First-principles data

| crystal | space group | system | theory | remark | result |
|---|---|---|---|---|---|
| wolframite InTaO4 | - | substitutional Co on the Ta site (Co_Ta), sublattice concentration 1/4 | r2SCAN+rVV10 | doubtful | calculated largest spacing between adjacent energy levels near the Fermi level 1.236 eV |
| CsRbAuCl | No. 160 | (11-20) surface plane, d_slab = 9.6 Å | hybrid DFT (HSE06) | - | IP 4.73 eV |
| MgSc2InN | P4/mmm | O substituting for N, 1 in 8 | TM | - | density of states within about 0.4 eV of the Fermi energy 0.249 states/eV per atom |
| Sc2S3 | No. 70 | substitutional Ru on the Sc site (Ru_Sc) (site 2 of 2), sublattice concentration 1/16 | DFT (PBEsol) | - | substitutional energy 5.27 eV |
| ZrReS4 | - | neutral vacancy on the Re sublattice (V_Re) in a sheet, 36-atom cell, chemical potentials of the pure elements | r2SCAN+SOC | doubtful: it includes the strain energy of another functional's geometry | E_f 3.37 eV |
| Li2O | No. 136 | (001) surface plane, d_slab = 13.8 Å | GW (G₀W₀@PBEsol) | - | calculated Eg (direct) 5.382 eV |
| In2AlN3 | No. 146 | neutral vacancy on the Al sublattice (V_Al) (site 1 of 2), 24 atoms per supercell | DFT (r2SCAN) | - | M_tot per cell 3 μB; maximum atom-resolved spin moment 0.658 μB |
| TaIr | No. 51 | substitutional Cd on the Ir site (Cd_Ir) (site 2 of 2), sublattice concentration 1/12 | r2SCAN+SOC | - | substitutional energy 2.36 eV |
| B2 RuAl | - | substitutional Ti on the Ru site (Ti_Ru), sublattice concentration 1/16 | BEEF-vdW | doubtful: it includes the strain energy of another functional's geometry | substitutional energy 0.05 eV |
| Mg3Ag2Al7 | No. 166 | substitutional Sn on the Al site (Sn_Al) (7-fold site), sublattice concentration 1/28 | r2SCAN+SOC | doubtful: it includes the strain energy of another functional's geometry | substitutional energy 0.46 eV |
| Fe2AgS3 | No. 64 | substitutional Cd on the Ag site (Cd_Ag), sublattice concentration 1/4 | mBEEF | - | density of states within about 0.4 eV of the Fermi energy 0.600 states/eV per atom |
| U2Co2In | No. 127 | (100) surface plane, d_slab = 11.0 Å | DFT (PBEsol) | - | total magnetic moment per atom 0.32 μ_B/atom |